DFT results

At the r²SCAN ΔSCF on r²SCAN+rVV10 geometries level, a C atom (in C7H11NZr; bonded to H, 2 C and Zr; one of 5 alike) of the adsorbed product of the step O-H* + O-Zr(C5H5)(NMe2)2* → (O)2Zr(C5H5)(NMe2)* + HNMe2 (earlier: ZrCp(NMe2)3 binds at O-H and loses NMe2 as HNMe2) on amorphous SiO2 with 4.1 OH per nm² (coverage 0.69 per nm²) (remark: not checked against measurements; one small patch, and a learned potential made the glass; the surface is metastable, as it has a lower form; the product may have lower forms) shows a core-level C 1s binding-energy shift (relative to C bonded to H, 2 C and Zr in gaseous ZrCp(NMe2)3) of 0.82 eV, an initial-state part of the C 1s shift (relative to C bonded to H, 2 C and Zr in gaseous ZrCp(NMe2)3) of 1.26 eV and a final-state (screening) part of the C 1s shift (relative to C bonded to H, 2 C and Zr in gaseous ZrCp(NMe2)3) of -0.44 eV.
According to PBEsol ΔSCF on r²SCAN+rVV10 geometries, a C atom (bonded to 4 C) of intact adsorbed tBuCOOH on hydroxylated m-HfO$_{2}$(-111) with terminal and bridging OH coverages of 2.3 and 2.3 nm⁻² (areal coverage of 0.76 per square nanometer) (remark: not checked against measurements; at best metastable, as a reacted form is lower) has a core-level C 1s binding-energy shift (relative to C bonded to 4 C in gaseous tBuCOOH) of -0.64 eV.